Formula  Symmetry  Theory  Difference in optical absorption threshold between polarizations [eV]  IPA optical dielectric constant  Theoretical maximum solar cell efficiency for a film 30 nm thick [%]  Absorption coefficient at 589 nm [per μm]
KUS₃  I4/mcm  r2SCAN with independent particles and HSE06's gap  0.03  7.59  19.0  17.56